{"compound": "bare rutile TiO2(110)", "system": "ordered monolayer of the thiol C18H38S (R-SH → RS* + H*, R = octadecyl, H* on a surface anion)", "method": "BEEF-vdW on rev-vdW-DF2 geometries", "remark": "this kind of calculation missed its lab check; sensitive to the slab's thickness; at one density or more, not every molecule is bonded to the surface; at one density or more, protons moved, so the layer isn't quite the equation's product", "most stable coverage by energy per molecule (among 2.61, 3.49 and 5.23) [molecules/nm²]": 2.61}
{"compound": "Hf₀.₅Zr₀.₅O₂:Sc (6.25 cat%) in the monoclinic P21/c phase with compensating V_O on 1.56% of sites", "system": "epitaxially strained to the (111) plane of the polar phase at 0% biaxial strain, in its own lowest-energy orientation, single Hf₁₅Zr₁₅Sc₂O₆₃ SQS", "method": "r²SCAN+rVV10", "remark": "the monoclinic phase is strongly distorted", "Z*(Sc), mean [e]": 3.93, "Z*(Hf), mean [e]": 5.20, "Z*(Zr), mean [e]": 5.29, "Z*(O), mean [e]": -2.62}
{"compound": "fragmentation pathway [YFCl₂]⁺ → YFCl + [Cl]⁺ (gas phase)", "method": "ωB97M-V//ωB97X-D3(BJ)", "remark": "not checked against measurements", "0 K dissociation energy [eV]": 7.81}
{"compound": "gaseous Zn(OH)(acac)", "system": "name: (acetylacetonato)(hydroxo)zinc", "method": "ωB97M-V//ωB97X-D3(BJ)", "contribution of carbon 2p atomic orbitals to the molecular orbital that loses an electron on vertical ionization [%]": 60, "contribution of oxygen 2p atomic orbitals to the molecular orbital that loses an electron on vertical ionization [%]": 34, "root-mean-square (RMS) radius of the orbital from which the electron is removed in vertical ionization [Å]": 1.8}
{"compound": "monoclinic HfO₂", "system": "As_O defect, charge state +1, at the O site coordinated by 3 Hf at 2.04–2.14 Å", "method": "r2SCAN", "remark": "such values missed their lab check", "O 1s initial-state CLS (binding-energy scale, perfect-crystal reference) of one atom at a distance of 4.3 Å from the defect centre [eV]": 0.35, "O 1s initial-state CLS (binding-energy scale, perfect-crystal reference) of one atom at a distance of 4.5 Å from the defect centre [eV]": 0.38}
{"compound": "glassy CaMgSi₂O₆", "system": "reaction Ca-O + H2O → Ca-OH + H-O of one molecule with one Ca-O bond, at one 2.45 Å bond picked for a low transition state and for a low product, with the attacked Ca bonded to 5 O, and the leaving O to 1 Si, 1 Mg and 1 Ca at angles of 98° and 137° to the bond, with the molecule beside it, before it reacts", "method": "r²SCAN+rVV10", "remark": "a learned potential made the glass; other bonds change too", "Ca(attacked)–O(leaving) distance [Å]": 2.81, "Ca–O distance (attacked atom to the molecule's O) [Å]": 2.30, "distance of the transferred hydrogen atom from the molecule's oxygen atom [Å]": 1.00, "distance between the leaving-group oxygen and the transferring hydrogen [Å]": 1.63}
{"compound": "amorphous In-Ga-Zn-O (In:Ga:Zn = 2:1:1)", "system": "O atom (bonded to 2 In and 2 Zn; 2.51 Å from the defect) at interstitial H (charge -1; as H on metal; nearest metals In at 1.8 Å, In at 2.3 Å, Zn at 2.4 Å, Zn at 3.0 Å and Zn at 3.1 Å)", "method": "r2SCAN", "remark": "not checked against measurements; a learned potential made the glass; usually not the lowest form at this charge; without the cell's charged background, about 0.2 eV higher per unit of positive charge; with the core hole its sign may differ", "O 1s binding energy shift without final-state effects, relative to the O average in the defect-free film [eV]": 0.20, "defect-induced initial-state shift in the O 1s binding energy of the same atom [eV]": -0.07}
{"compound": "zinc-blende InP", "system": "Co_In defect, Δμi = 0 for all elements, relative to the elemental phases", "method": "r²SCAN+rVV10 with HSE06 band edges", "remark": "not checked against measurements", "defect formation energy at mid-gap [eV]": 1.36, "most stable charge state with the Fermi level at midgap [e]": -1}
{"compound": "single ruthenium adatom on Cu(111) whose surface layer is a quarter W", "method": "r²SCAN+rVV10", "remark": "this method missed its lab check on metal adatoms; the adatom is metastable, as it's lower once it enters or rearranges the surface; the added element's arrangement is assumed", "atomic adsorption energy with respect to the isolated atom (negative means binding) [eV]": -5.293}
{"compound": "ReGa₃", "space_group": "No. 136", "system": "r²SCAN geometry", "method": "r²SCAN + spin-orbit coupling", "average carrier speed at the Fermi level [×10⁵ m/s]": 2.13}
{"compound": "amorphous InGaZnO₄ generated with a cooling rate of 270 K/ps", "system": "In atom (bonded to 5 O at 2.04 to 2.39 Å), defect-free, melt-quenched sample 2", "method": "LAK on r²SCAN geometries", "remark": "such values missed their lab check, which had only other elements; a learned potential made the glass", "¹¹⁵In NMR quadrupolar coupling parameter C_Q [MHz]": 185}
{"compound": "CaBe2Ge2-type SrPd₂Sb₂", "system": "r²SCAN geometry", "method": "PBEsol + Boltzmann transport with a constant mean free path", "remark": "not checked against measurements", "orbital MR (B ⊥ I, Bλ = 100 T nm, three-axis average) [%]": 3.2, "orbital MR (B ⊥ I, Bλ = 1000 T nm, three-axis average) [%]": 63, "orbital magnetoresistance with field parallel to current (average of three axes, B times mean free path = 100 T nm) [%]": 1.2, "orbital magnetoresistance with field parallel to current (average of three axes, B times mean free path = 1000 T nm) [%]": 14}
{"compound": "Si", "space_group": "No. 227", "system": "hydrogen interstitial at an intrinsic-type stacking fault with (111) fault plane, net charge +1 e", "method": "HSE06 on r²SCAN geometries (VASP)", "remark": "not checked against measurements", "segregation energy at the lowest-energy site in the fault (negative = bound) [eV]": -0.033}
{"compound": "gas-phase reaction ZnH(CF3) → ZnH + CF3", "method": "PBE0-D3(BJ)", "r(Zn-C), leaving ligand, reactant geometry [Å]": 1.983, "sum of Wiberg-Mayer bond orders to the leaving ligand": 0.43, "inverse compliance constant of the breaking bond [N/m]": 205, "QTAIM charge of the leaving ligand in the reactant [e]": -0.51, "vertical bond dissociation energy, electronic energy only [kJ mol⁻¹]": 326}
{"compound": "amorphous In-Ga-Zn-O (In:Ga:Zn = 2:3:1)", "system": "O atom (bonded to 2 In and 1 Ga at 1.86 to 2.29 Å), defect-free, melt-quenched sample 1", "method": "r²SCAN with semicore states", "remark": "such values missed their lab check; a learned potential made the glass", "nuclear quadrupole coupling constant C_Q of ¹⁷O [MHz]": 4.93}
{"compound": "Al₂SiO₅-on-GaN heterostructure with (0001) substrate orientation", "system": "Ga atom (bonded to 4 N at 1.89 to 1.95 Å; 1.7 Å into the GaN from the interface at the N face (000-1) of GaN) in a stack", "method": "HSE06 ΔSCF", "remark": "atoms' shifts narrowly missed their lab check; one small model of the interface", "Ga 2p core-level shift with respect to the mean binding energy in the GaN interior [eV]": 0.08}
{"compound": "wurtzite Al0.75Sc0.25N with Si on 6.25% of the cation sites and compensating vacancies on 2.08% of the cation sites", "system": "stress-free, one quasi-random Al32Sc12Si3N48 cell", "method": "r2SCAN", "remark": "not checked against measurements", "a-axis lattice constant [Å]": 3.216, "c lattice parameter [Å]": 5.006}
{"compound": "the reaction RhCp(CO)2(g) + 5/4 O2(g) → Rh(s) + 3/4 CpH(g) + CO2(g) + 9/4 CO(g) + 1/4 H2O(g)", "method": "ωB97M-V with measured sublimation enthalpies", "remark": "this method missed its lab check", "ΔH(298 K) of reaction [eV]": -4.94}
{"compound": "bare TiN(100)", "system": "ordered monolayer of the phosphonic acid C18H39O3P (R-PO(OH)2 → RPO3* + H2, R = octadecyl)", "method": "optB88-vdW on rev-vdW-DF2 geometries", "remark": "this kind of calculation missed its lab check; at one density or more, includes a rearrangement of the surface", "most stable coverage by energy per molecule (among 3.2, 3.74 and 4.48) [molecules/nm²]": 3.20}
{"compound": "4-layer WS₂ film with an AbA/BcB/AbA/BaB stacking sequence", "system": "bottom-up stacking notation, uppercase anions", "method": "HSE06-D3(BJ) on r²SCAN+rVV10 geometries", "remark": "not checked against measurements", "electrostatic potential of the top vacuum region relative to the bottom one [mV]": 1.1, "vertical electric polarisation P_2D (upwards taken as positive) [pC/m]": 0.010}
{"compound": "gaseous Te(NMe2)(OH)", "system": "name: (dimethylamido)(hydroxo)tellurium", "method": "binary-encounter-Bethe (BEB) theory on Hartree-Fock orbitals with an ωB97M-V threshold", "remark": "not checked against measurements", "peak total electron-impact ionisation cross-section [Å²]": 14.0, "electron ionization (EI) cross-section peak energy [eV]": 72}
{"compound": "an O vacancy with added H near the interface of amorphous Al2O3 on amorphous In3GaZn2O8", "system": "1.3 Å into the amorphous In3GaZn2O8 from interface 1", "method": "r2SCAN", "remark": "one site in one model; shallow levels aren't counted; the passivant doesn't stay bonded at the defect; includes a wider rearrangement of the stack", "charge state stable throughout the band gap of amorphous In₃GaZn₂O₈ [e]": 3}
{"compound": "amorphous In-Ga-Zn-O (In:Ga:Zn = 2:2:1)", "system": "O atom (bonded to 2 In, 1 Ga and 1 Zn; to 1 In, 1 Ga and 1 Zn without the defect; 3.31 Å from the defect) at interstitial H (charge -1; as a hydroxyl; nearest metals Zn at 2.5 Å, In at 2.7 Å, Zn at 2.7 Å, In at 3.0 Å and Ga at 3.1 Å)", "method": "LAK on r²SCAN geometries", "remark": "such values missed their lab check; a learned potential made the glass; metals trap two of the electrons, and in HSE06 such forms are almost never as stable as charge +1; the sign means little, as η is near 1", "nuclear quadrupole coupling constant C_Q of ¹⁷O [MHz]": 3.58}
{"compound": "4H-SiC", "system": "B_C–Oᵢ center, 4H polytype, charge -1, Cs symmetry, local vibrational mode: the 2nd highest of 2", "method": "HSE06 at r²SCAN's lattice", "remark": "may lie within the host's longitudinal optical band", "harmonic vibrational frequency [cm-1]": 987}